{"formula": "C1 Nb1 Zr1", "sg": "R3m", "xc": "optB88-vdW", "density of states within about 0.2 eV of the Fermi level [states/eV per atom]": 0.699, "mean Fermi velocity [10⁵ m/s]": 3.686}